r2SCAN+rVV10 predicts that the reaction Ge2H6 → GeH2(GeH3)* + H* on clean silicon (100) surface with p(2×2) ordering of buckled dimers (surface cell area 1.18 nm²) (remark: not checked against measurements) has a reaction energy from the separated reactants to the adsorbed products of -2.46 eV. PBE0-D3(BJ) on r2SCAN+rVV10 geometries predicts that the reaction Si-N + H2O → Si-OH + H-N of one molecule with one Si-N bond in amorphous SiOCN with 11% H (modelled as Si40O40N18C10H14) (at one 1.75 Å bond picked for a low product, with the attacked Si bonded to 2 O and 2 N, and the leaving N to 3 Si at angles of 125° and 126° to the bond) (remark: barely checked against measurements; the glass is a bond-switching model; probably about 0.2 eV too low, to judge by coupled cluster on molecules) has a TS energy (relative to the isolated molecule and bare glass) of 1.11 eV and an activation energy relative to the molecule's lowest-energy state next to the bond of 1.75 eV.